DFT results

| compound | symmetry | method | result |
|---|---|---|---|
| Hf$_{3}$Zr$_{3}$RhSb$_{2}$ | P$\bar{6}$2m | r2SCAN | elastic constant C$_{11}$ 223 GPa; elastic constant C$_{12}$ 92.1 GPa; elastic constant C$_{13}$ 84.6 GPa; elastic constant C$_{33}$ 195 GPa; elastic constant C$_{44}$ 87.5 GPa |
| BaCuSn2 | Cmcm | r2SCAN | elastic constant C$_{11}$ 65.1 GPa; elastic constant C$_{12}$ 34.6 GPa; elastic constant C$_{13}$ 33.3 GPa; elastic constant C$_{22}$ 84.5 GPa; elastic constant C$_{23}$ 42.7 GPa; elastic constant C$_{33}$ 91.0 GPa |
| Ca$_{7}$Ge$_{6}$ | Pnma | r2SCAN | elastic constant C$_{44}$ 39.1 GPa; elastic constant C$_{55}$ 34.0 GPa; elastic constant C$_{66}$ 35.3 GPa |
| Ba$_{3}$SrN$_{2}$F$_{2}$ | Cm | r2SCAN | elastic constant C$_{46}$ -4.4 GPa |
| NbFeGa | Imma | r2SCAN | elastic constant C$_{44}$ 112 GPa; elastic constant C$_{55}$ 102 GPa; elastic constant C$_{66}$ 101 GPa |
| C$_{19}$H$_{20}$O$_{4}$ | P1 | r²SCAN+rVV10 | elastic constant C$_{45}$ -3.0 GPa; elastic constant C$_{46}$ -1.3 GPa; elastic constant C$_{56}$ 2.8 GPa |
| trivanadium pentoxide | P$\bar{1}$ | r²SCAN+U | elastic constant C$_{24}$ 29.6 GPa; elastic constant C$_{25}$ -9.7 GPa; elastic constant C$_{26}$ -2.0 GPa; elastic constant C$_{34}$ -13.3 GPa; elastic constant C$_{35}$ -0.2 GPa; elastic constant C$_{36}$ -2.5 GPa |
| Ag$_{4}$S$_{2}$F$_{3}$ | C2/c | r2SCAN | elastic constant C$_{11}$ 101 GPa; elastic constant C$_{12}$ 54.0 GPa; elastic constant C$_{13}$ 72.5 GPa; elastic constant C$_{22}$ 62.3 GPa; elastic constant C$_{23}$ 60.0 GPa; elastic constant C$_{33}$ 97.3 GPa |
| CaPdPtGe$_{2}$ | I$\bar{4}$m2 | r2SCAN | elastic constant C$_{11}$ 152 GPa; elastic constant C$_{12}$ 52.2 GPa; elastic constant C$_{13}$ 85.6 GPa; elastic constant C$_{33}$ 157 GPa; elastic constant C$_{44}$ 36.2 GPa; elastic constant C$_{66}$ 6.5 GPa |
| KLi6TaO6 | R-3m | r2SCAN | elastic constant C$_{11}$ 176 GPa; elastic constant C$_{12}$ 75.2 GPa; elastic constant C$_{13}$ 50.7 GPa; elastic constant C$_{33}$ 223 GPa; elastic constant C$_{44}$ 60.0 GPa; elastic constant C$_{14}$ 24.4 GPa |
| Sc5In2Al | I4/mmm | r2SCAN | elastic constant C$_{11}$ 116 GPa; elastic constant C$_{12}$ 27.6 GPa; elastic constant C$_{13}$ 63.1 GPa; elastic constant C$_{33}$ 85.6 GPa; elastic constant C$_{44}$ 61.8 GPa; elastic constant C$_{66}$ 44.9 GPa |
| Ni(IO$_{3}$)$_{2}$·4H$_{2}$O | P2$_{1}$/c | r²SCAN+rVV10 | elastic constant C$_{44}$ 17.7 GPa; elastic constant C$_{55}$ 15.3 GPa; elastic constant C$_{66}$ 23.6 GPa; elastic constant C$_{15}$ -0.2 GPa; elastic constant C$_{25}$ -2.7 GPa; elastic constant C$_{35}$ -5.4 GPa |
| LaAgSn$_{2}$Te$_{4}$ | P2/m | r²SCAN+rVV10 | elastic constant C$_{11}$ 68.1 GPa; elastic constant C$_{12}$ 28.9 GPa; elastic constant C$_{13}$ 41.7 GPa; elastic constant C$_{22}$ 74.4 GPa; elastic constant C$_{23}$ 39.4 GPa; elastic constant C$_{33}$ 71.6 GPa |
| Ta2Nb9 | C2/m | r2SCAN | elastic constant C$_{44}$ 39.9 GPa; elastic constant C$_{55}$ 48.2 GPa; elastic constant C$_{66}$ 39.4 GPa; elastic constant C$_{15}$ 11.1 GPa; elastic constant C$_{25}$ -18.9 GPa; elastic constant C$_{35}$ 6.9 GPa |
| AgHfNZr2 | P4/mmm, #123 | r2SCAN | elastic constant C$_{11}$ 304 GPa; elastic constant C$_{12}$ 78.0 GPa; elastic constant C$_{13}$ 88.9 GPa; elastic constant C$_{33}$ 311 GPa; elastic constant C$_{44}$ 80.6 GPa; elastic constant C$_{66}$ 69.6 GPa |
| PtSc$_{6}$O$_{12}$ | R$\bar{3}$ | r2SCAN | elastic constant C$_{11}$ 230 GPa; elastic constant C$_{12}$ 162 GPa; elastic constant C$_{13}$ 114 GPa; elastic constant C$_{33}$ 292 GPa; elastic constant C$_{44}$ 81.5 GPa; elastic constant C$_{14}$ -33.4 GPa |